| compound | symmetry | system | theory | E_ads(H₂O) [eV] |
|---|---|---|---|---|
| t-VLaO₄ | - | (101) slab | r2SCAN | -1.04 |
| columbite-type V₂MgO₆ | - | (010) slab | r2SCAN | -1.65 |
| Ti₄MnNiZnMgO₁₂ | No. 1 | (010) slab | r2SCAN+U | -1.14 |